DFT results

| crystal | symmetry | theory | result |
|---|---|---|---|
| trigonal RbMgAcCl6 | #163 | r²SCAN+rVV10 | Mg quadrupolar coupling magnitude 0.589 MHz; highest nuclear quadrupole resonance frequency of magnesium 0.177 MHz; V_zz(Ac) 17.2 ×10²¹ V/m²; quadrupole asymmetry parameter for actinium 0.00; V_zz(Cl) 3.59 ×10²¹ V/m²; quadrupole asymmetry parameter for chlorine 0.99 |
| Cs2MnSe2 | Ibam | r²SCAN+rVV10 | Mn quadrupolar coupling magnitude 13.8 MHz; highest nuclear quadrupole resonance frequency of manganese 4.08 MHz; V_zz(Se) -5.58 ×10²¹ V/m²; quadrupole asymmetry parameter for selenium 0.15 |
| monoclinic CuAu2ZnGa | #11 | DFT-r2SCAN | Zn quadrupolar coupling magnitude 4.76 MHz; highest nuclear quadrupole resonance frequency of zinc 1.34 MHz; V_zz(Ga) -2.66 ×10²¹ V/m²; quadrupole asymmetry parameter for gallium 0.84; Ga quadrupolar coupling magnitude 11.0 MHz; highest nuclear quadrupole resonance frequency of gallium 6.12 MHz |
| monoclinic MgSb2F8 | #12 | r²SCAN+rVV10 | Sb quadrupolar coupling magnitude 332 MHz; highest nuclear quadrupole resonance frequency of antimony 91.1 MHz |
| SrCa2AgN | P4/mmm | r²SCAN+rVV10 | Ca quadrupolar coupling magnitude 10.6 MHz; highest nuclear quadrupole resonance frequency of calcium 2.26 MHz; V_zz(Ag) -5.02 ×10²¹ V/m²; quadrupole asymmetry parameter for silver 0.00; V_zz(N) 0.27 ×10²¹ V/m²; quadrupole asymmetry parameter for nitrogen 0.00 |
| rhombohedral FrTl(SO4)2 | #148 | DFT-r2SCAN | S quadrupolar coupling magnitude 4.29 MHz; highest nuclear quadrupole resonance frequency of sulfur 2.15 MHz |
| rhombohedral CoAl2Cr3S8 | #160 | DFT-r2SCAN | Cr quadrupolar coupling magnitude 2.06 MHz; highest nuclear quadrupole resonance frequency of chromium 1.10 MHz |
| monoclinic MgNbPd4 | #12 | DFT-r2SCAN | Nb quadrupolar coupling magnitude 12.9 MHz; highest nuclear quadrupole resonance frequency of niobium 1.99 MHz |
| monoclinic PdSb | #11 | DFT-r2SCAN | Sb quadrupolar coupling magnitude 87.3 MHz; highest nuclear quadrupole resonance frequency of antimony 26.1 MHz |
| hexagonal ErCuGe | #186 | DFT-r2SCAN | Ge quadrupolar coupling magnitude 19.3 MHz; highest nuclear quadrupole resonance frequency of germanium 3.22 MHz |
| monoclinic RbNaZn3O4 | #8 | DFT-r2SCAN | Na quadrupolar coupling magnitude 5.49 MHz; highest nuclear quadrupole resonance frequency of sodium 2.89 MHz |
| tetragonal Sc2AsO2 | #139 | DFT-r2SCAN | Sc quadrupolar coupling magnitude 14.7 MHz; highest nuclear quadrupole resonance frequency of scandium 3.15 MHz; V_zz(O) 1.38 ×10²¹ V/m²; quadrupole asymmetry parameter for oxygen 0.00; O quadrupolar coupling magnitude 0.855 MHz; highest nuclear quadrupole resonance frequency of oxygen 0.257 MHz |
| orthorhombic ordered PdIn0.5Ga2.5 | #71 | DFT-r2SCAN | In quadrupolar coupling magnitude 407 MHz; highest nuclear quadrupole resonance frequency of indium 67.6 MHz |
| tetragonal Zr2MnZn | #123 | DFT-r2SCAN | Mn quadrupolar coupling magnitude 2.49 MHz; highest nuclear quadrupole resonance frequency of manganese 0.748 MHz; V_zz(Zn) -0.65 ×10²¹ V/m²; quadrupole asymmetry parameter for zinc 0.00; Zn quadrupolar coupling magnitude 1.92 MHz; highest nuclear quadrupole resonance frequency of zinc 0.575 MHz |
| monoclinic MnCrI4 | #12 | r²SCAN+U+rVV10 | Cr quadrupolar coupling magnitude 32.4 MHz; highest nuclear quadrupole resonance frequency of chromium 16.2 MHz |
| hexagonal CsLi(NH2)2 | #180 | DFT-r2SCAN | Li quadrupolar coupling magnitude 0.147 MHz; highest nuclear quadrupole resonance frequency of lithium 0.078 MHz; V_zz(N) -7.83 ×10²¹ V/m²; quadrupole asymmetry parameter for nitrogen 0.74; N quadrupolar coupling magnitude 3.87 MHz; highest nuclear quadrupole resonance frequency of nitrogen 3.62 MHz |